First-principles data

Task: estimate the LC-ωPBE-D3(BJ)/SMD//B3LYP-D4 result for the aqueous cleavage of the Si-Si bond of SiH2(OH)-SiH2CH3 (a cluster model of carbon-doped silicon) by OH⁻ (3 further explicit waters, etchant at 1 mol/L, an alternative to the lowest path found, associative path) (remark: this method missed its lab check).
Answer: overall free-energy barrier ΔG‡ (25 °C, largest climb from the reactants or any earlier minimum) 76.9 kJ/mol

Task: estimate the DLPNO-CCSD(T)/CBS//B3LYP-D4 plus ωB97M-V/SMD solvation result for the aqueous cleavage of the Si-N bond of Si(NH2)2(OH)-NHSiH3 (a cluster model of silicon nitride) by acid hydrolysis with H3O⁺ (no further explicit waters, etchant at 1 mol/L, associative path) (remark: this method missed its lab check; probably overstates the barrier, as another protonated group would leave first; with so few waters the separated reactants lie too high, so the etchant seems too reactive; ωB97M-V's Si-N barriers are far below those from measured etch rates).
Answer: overall free-energy barrier ΔG‡ (25 °C, largest climb from the reactants or any earlier minimum) 128.3 kJ/mol and log10 k (Eyring, per bond, k in s⁻¹, 25 °C, 1 M etchant) -9.7

Task: estimate the PBE0-D3(BJ)/SMD//B3LYP-D4 result for the aqueous-phase silicon–germanium bond oxidation of Si(OSiH₃)₂(GeH₃)-GeH₃ (a model cluster for SiGe covered by its native oxide) with H₂O₂ as the oxidant (3 further explicit waters, etchant at 1 mol/L, multistep oxidation) (remark: this method missed its lab check; ωB97M-V's barriers for Ge and SiGe are far above those from measured etch rates).
Answer: overall free-energy barrier ΔG‡ (25 °C, largest climb from the reactants or any earlier minimum) 88.3 kJ/mol and log10 k (Eyring, per bond, k in s⁻¹, 25 °C, 1 M etchant) -2.7

Task: estimate the ωB97M-V/SMD//B3LYP-D4 result for the Si-O bond-breaking reaction of the SiON model cluster Si(NHSiH₃)₂(OH)-OSiH₃ by acid hydrolysis with H₃O⁺ as the aqueous etchant (3 further explicit waters, etchant at 1 mol/L, an alternative to the lowest path found, associative path) (remark: this method missed its lab check).
Answer: overall free-energy barrier ΔG‡ (25 °C, largest climb from the reactants or any earlier minimum) 74.1 kJ/mol